Computed values

Task: estimate the harmonic transition-state theory on rev-vdW-DF2 result for the surface reaction CH$_2$CHCO(ads) + O(ads) → CHCHCO(ads) + OH(ads) on Ru(0001) (remark: this method missed its lab check on barriers).
Answer: log10 of the forward rate constant in site⁻¹ s⁻¹ at 200 °C and unit coverages -1.5, log10 of the forward rate constant in site⁻¹ s⁻¹ at 300 °C and unit coverages 1.1, log10 of the forward rate constant in site⁻¹ s⁻¹ at 400 °C and unit coverages 2.9 and log10(k$_{rev}$/s⁻¹) at 300 °C, per site at unit coverages 3.7